Calculated properties

TASK run on regular O atom (as a self-trapping site) near the interface of amorphous Al2O3 on amorphous InGa3Zn2O8, 3.8 Å from interface 2 in a-Al2O3, coordinated by 2 Al (remark: one site in one model; one charge is only metastable; the glass itself may hold the carrier; the same calculation in HSE06 missed its lab check) finished: thermodynamic transition level ε(+1/0) relative to the valence band maximum of amorphous InGa3Zn2O8 = -0.09 eV